Calculated properties

[r2SCAN] AlGaPAs in P3m1, silicon dopant on a phosphorus site, 1 in 9 (remark: doubtful): substitution energy = 2.44 eV
[optPBE-vdW] Zr5Sb3As in P63/mcm, indium dopant on an antimony site, 1 in 12 (remark: doubtful: it includes the strain energy of another functional's geometry): substitution energy = 0.37 eV
[vdW-DF] NbCo4Cu in F-43m, Ir substituting for Co, 1 in 16 (remark: doubtful: it includes the strain energy of another functional's geometry): substitution energy = -0.16 eV
[r2SCAN] Zn3S2Se in P3m1, arsenic dopant on a selenium site, 1 in 4: substitution energy = 2.05 eV